Calculated properties

* RhEu2H4 in I4/mmm: r²SCAN volume 13.0 Å^3/atom
* TiMnCsSe3 in Cmcm: r²SCAN+rVV10 (remark: the magnetic order is undecided) largest atom-resolved magnetic moment 3.98 μB, μ_0M 0.00 T, abs(P(E_F)) 0.0 %, energy gain of the FM state over the most stable alternative spin configuration 0.0 meV per magnetic atom